formula; space group; experiment; method; conduction-band effective mass [m0]
orthorhombic Sr2Ge; -; -; r2SCAN+rVV10; 0.29
Rb2AgAsCl6; Fm-3m; -; r2SCAN; 0.35
Rb2ZrV2O8; P-3; -; r2SCAN; 2.08
α-LiGaO2; -; -; r2SCAN; 0.43
ErSeI; Pmmn; -; r2SCAN; 0.97
InTe; C2/m; InTe (tetragonal, I4/mcm): electron mass 0.09 m_e; r2SCAN+rVV10; 0.23
TlHS; Cmc21; -; r2SCAN; 0.33
ZnGa2SiN4; I-42m; -; r2SCAN; 0.26